crystal  symmetry  case  theory  remark  result
Os  P63/mmc  As on Os's site at the I2 stacking fault on (0001)  DFT-r2SCAN  -  Bader charge of As at the site nearest the fault plane -0.03 e; nearest-neighbor distance of As on the site nearest the fault plane 2.717 angstrom; QTAIM charge of As at a site remote from the fault 0.02 e; dNN(As) far from the fault 2.69 angstrom; relaxation volume Ω_rel in the bulk-like region distant from the fault 1.2 Å3
zinc blende AlAs  F-43m  pair made of Te replacing As and an As vacancy, net charge 0 e  DFT-r2SCAN  leaves out electrons in basins with no nucleus  average Bader charge of 2 As atoms 4.2 Å from the defect center -1.92 e; net atomic charge from Bader analysis for one Al atom 4.4 Å from the center of the defect 1.96 e; net atomic charge from Bader analysis for one As atom 5.2 Å from the center of the defect -1.98 e; average Bader charge of 2 As atoms 5.3 Å from the defect center -1.99 e; net atomic charge from Bader analysis for one As atom 5.6 Å from the center of the defect -1.94 e; net atomic charge from Bader analysis for one Al atom 5.9 Å from the center of the defect 1.99 e
ZB GaAs  -  pair made of Se replacing As and Zn replacing Ga, net charge 0 e  DFT-r2SCAN  -  average Bader charge of 3 As atoms 3.1 Å from the defect center -0.68 e; average Bader charge of 3 Ga atoms 3.2 Å from the defect center 0.72 e; average Bader charge of 2 Ga atoms 4.2 Å from the defect center 0.67 e; average Bader charge of 3 Ga atoms 5.0 Å from the defect center 0.67 e; average Bader charge of 3 As atoms 5.1 Å from the defect center -0.66 e
Ag  Fm-3m  As on Ag's site at the coherent twin boundary on (111)  r²SCAN (VASP)  -  Bader charge of As at the site nearest the fault plane -0.3 e; closest arsenic–silver contact at the position nearest the plane of the fault 2.917 angstrom; off-center displacement of As at the site closest to the fault plane 0.00 angstrom; QTAIM charge of As at a site remote from the fault -0.3 e; minimum As–Ag distance far from the fault plane 2.915 angstrom; off-center displacement of As far from the fault 0.00 angstrom